At the DFT (PBEsol) level, AlAsIn5P3Sb2 (Pm) shows a mixing energy relative to In5AlP4Sb2 and In5AlAs4Sb2 in the Pm structure of -0.598 meV per atom.